Computed values

the aqueous conversion of [Bi(C2H8N2)2(H2O)4]³⁺ (distorted dodecahedral, singlet, ligand bound by 4 amine N) to [Bi(C2H8N2)2(H2O)3]³⁺ (pentagonal bipyramidal, singlet, ligand bound by 4 amine N), balanced by liquid water; ligand, in any protonation state: ethylenediamine by r²SCAN-D4/SMD//B3LYP-D4 with no outer waters (remark: not checked against measurements) → standard Gibbs energy change at 25 °C -7.0 kJ/mol
gas-phase dissociative ionization e⁻ + SiPhCl2 → SiPhCl + Cl⁺ + 2 e⁻ by CCSD(T)//ωB97X-D3(BJ) (remark: not checked against measurements) → thermochemical threshold energy at 0 K 16.08 eV
TaN (P-6m2), solute Ga atoms, rich limits from the elemental reference phases or the onset of spontaneous vacancy formation, neglecting secondary compound phases by r²SCAN (remark: this method missed its lab check; may not be converged with the cell's size; this route is in doubt) → equilibrium activation energy of diffusion by N vacancies, from its most stable site (Ta-rich) 7.58 eV, equilibrium activation energy of diffusion by N vacancies, from its most stable site (N-rich) 15.54 eV
reaction of H3PO4 with Si(OH)3–OSiF3 (model compound for SiO2) that cleaves the Si–O linkage in aqueous solution, explicit solvation by 3 further H2O, 1 mol dm⁻³ etchant, by an associative mechanism by ωB97M-V/C-PCM//B3LYP-D4 (remark: this method missed its lab check) → Gibbs energy of the intermediate relative to the separated reactants (adduct, 25 °C) 20.7 kJ/mol
alpha-quartz SiO2 (P3_221), Ge–Hf defect pair (Ge_Si–Hf_Si), charge -1, spin 1/2, about C1 symmetry, nucleus: O with 1 Si at 1.59 Å and 1 Ge at 1.81 Å, 1.81 Å from the atom with the most spin by HSE06 (remark: a lower, rearranged state exists) → net p spin on the atom (in its PAW sphere) 0.032 electrons
Pb single atom + V_Se(top) in free-standing InSe monolayer by rev-vdW-DF2 on r²SCAN+rVV10 geometries (remark: the same calculation in r2SCAN+rVV10 missed its lab check) → binding energy (at its deepest site, against the free atom, positive if bound) 2.32 eV, energy relative to the free atom (at the transition state for passing through) -1.11 eV, energy relative to an adatom on the pristine sheet (at its deepest site) -0.87 eV, energy relative to an adatom on the pristine sheet (at the transition state for passing through) 0.35 eV
dissociation of adsorbed CH3NH into CH2NH* and H* on Al-terminated Ni2Al3(10-11) by rev-vdW-DF2 (remark: not checked against measurements) → reaction energy (each species adsorbed separately) 0.06 eV
reaction HCOOH* → HCOO* + H* on Ir(111) precovered with 1.9 hfac per nm², 1.61 nm² cell, hfac: hexafluoroacetylacetonate by RPBE//rev-vdW-DF2 → reverse activation barrier from the separately adsorbed products 0.80 eV
wurtzite AlN (P63mc), Li on Al's site next to S on N's site, charge +1, spin 1, about Cs symmetry, nucleus: Li with 4 N at 1.87 to 2.34 Å, 1 S at 2.27 Å and 1 Al at 2.55 Å, part of the defect, 2.1 Å from the atom with the most spin by PBEsol on HSE06 geometries → isotropic ⁷Li hyperfine coupling a 12.9 MHz, axial ⁷Li hyperfine coupling b (A∥ = a + 2b) 1.47 MHz, quadrupole coupling eQVzz/h of ⁷Li 0.29 MHz, net spin on the atom (in its Voronoi cell) 0.054 electrons
orthorhombic Hf0.5Zr0.5O2 thin film between (111)-oriented TiN electrodes, with 5.6 additional oxygen atoms per square nanometer, added Mg atom (bonded to 5 O at 2.01 to 2.20 Å; 3.0 Å into the orthorhombic Hf0.5Zr0.5O2 from the electrode's outer plane that the polarization points towards) at Mg on Hf's site (3.0 Å into the orthorhombic Hf0.5Zr0.5O2 from the electrode's outer plane that the polarization points towards) in a stack by r²SCAN ΔSCF (remark: atoms' shifts narrowly missed their lab check; one small model of the interface; the oxide has a head-to-head domain wall; the oxide's binding energies are probably too high) → core-level Mg 2p binding energy (from the Fermi level, calibrated to one measured line) 51.59 eV
amorphous Ga-Zn-O with Ga:Zn = 5:1, O atom (bonded to 3 Ga; 2.97 Å from the defect) at interstitial H (charge -1; as H on metal; nearest metals Ga at 1.5 Å, Zn at 2.2 Å, Ga at 2.7 Å, Ga at 3.0 Å and Ga at 3.3 Å) by r²SCAN (remark: such values missed their lab check; a learned potential made the glass; usually not the lowest form at this charge; includes a lasting rearrangement of the glass) → quadrupole coupling C_Q of ¹⁷O 4.06 MHz, field-gradient asymmetry η 0.35
amorphous In-Ga-Zn oxide (In:Ga:Zn = 2:3:1), In atom (bonded to 5 O; to 6 O without the defect; 3.63 Å from the defect) at interstitial H (charge -1; as H on metal; nearest metals In at 1.8 Å, In at 2.1 Å, Ga at 2.7 Å, Ga at 2.8 Å and In at 3.2 Å) by LAK on r²SCAN geometries (remark: such values missed their lab check, which had only other elements; a learned potential made the glass; the structure isn't a minimum in HSE06; usually not the lowest form at this charge; includes a lasting rearrangement of the glass) → quadrupole coupling C_Q of ¹¹⁵In 200 MHz
zinc-blende Si0.5Ge0.5, substitutional Pd impurity at the Si site (Pd_Si), an ordered alloy, charge -1, spin 1/2, about C1 symmetry, nucleus: Si with 4 Ge at 2.40 to 2.41 Å, 3.79 Å from the atom with the most spin by r²SCAN on HSE06 geometries (remark: not the lowest state that a search found; the ground state is unsure; sensitive to the k-mesh; rough, as it's sensitive to the k-mesh; the isotropic part lacks core polarization) → isotropic ²⁹Si hyperfine coupling a -38.5 MHz, axial ²⁹Si hyperfine coupling b (A∥ = a + 2b) -4.15 MHz
ZrO2 with the monoclinic P21/c structure and dual cation substitution by Zn (6.25%) and Mo (6.25%), zero stress, one Zr28Zn2Mo2O64 special quasirandom structure (SQS) by r²SCAN (remark: not checked against measurements) → energy relative to the polar Pca21 phase -41.4 meV per formula unit
ligand redistribution InH2F(g) + SiH4(g) → InH3(g) + SiH3F(g) by ωB97M-V//ωB97X-D3(BJ) (remark: not checked against measurements) → reaction enthalpy at 298 K -48.0 kJ/mol, Gibbs energy of reaction at 100 °C and 1 bar -47.2 kJ/mol, Gibbs energy of reaction at 200 °C and 1 bar -47.0 kJ/mol, Gibbs energy of reaction at 300 °C and 1 bar -46.7 kJ/mol, Gibbs energy of reaction at 400 °C and 1 bar -46.4 kJ/mol
[Cu(NH2OH)3]+ (solvent: water), trigonal planar, singlet, ligand bound by 3 amine N, protonated at O on N ×3; ligand, in any protonation state: hydroxylamine by B3LYP-D4/C-PCM with 12 explicit outer waters (remark: a species may have a lower form) → mean bond length from Cu to the ligand's amine N 2.034 Å, number of hydrogen bonds donated to the outer waters 4, number of hydrogen bonds accepted from the outer waters 3